Simulation summary

## Cu3MnO4 in Pnnm
r²SCAN results
remark: the magnetic order is undecided
maximum magnetic moment on an individual atom: 2.56 Bohr magnetons
magnetization: 0.27 T
energy of the lowest non-ferromagnetic order relative to the ferromagnetic state: -53.9 meV per magnetic atom

## ordered K0.5Na0.5CuO2 in Cmcm
r2SCAN+rVV10 results
G: 30 GPa
Young's modulus of elasticity: 78 GPa

## ZrTiCo4 in R-3m
PBE results
mass per unit volume: 8.01 g/cc
energy above the convex hull of competing phases: 6 meV per atom
cohesive energy per atom: 5.58 eV per atom
density of states at the Fermi level: 1.36 per eV per atom

## AlB2-type USi2
r²SCAN results
E_form: -0.42 eV per atom
lab value: USi2 (phase not stated): formation enthalpy = -129.8 kJ/mol (298 K)